Calculations on cubic zinc telluride (100) covered by hexagonal SrAgP (10$\bar{1}$0) with r²SCAN+rVV10 yield a work of separation of 0.79 J/m², a shortest distance across of 2.38 Å and an interface dipole of -0.58 eV. With r²SCAN+rVV10, we obtain for bilayer CoTe (remark: this method failed a lab check: work of separation) a work of separation of 0.346 J/m².